Computed values

MACE-MPA-0+D3(BJ) (machine-learned potential) predicts that O_{N} (site 4 of 6) in Al3B5N8 [Cm] (1 of 16 replaced) has a substitutional energy of -1.92 eV.
DFT-PBE predicts that Fe_{Ga} in AlGa2As3 [Imm2] (1 of 10 replaced) (remark: doubtful) has a substitutional energy of 1.86 eV.
MS2 predicts that Ge substituting for Si in Si2N2O [Cmc21] (1 in 12) (remark: doubtful: it includes the strain energy of another functional's geometry) has a substitutional energy of 2.62 eV.
DFT-PBE predicts that Pb_{In} (site 1 of 4) in In2GaAlAs2P2 [P1] (1 of 8 replaced) (remark: doubtful: it includes the strain energy of another functional's geometry) has a substitutional energy of 1.36 eV.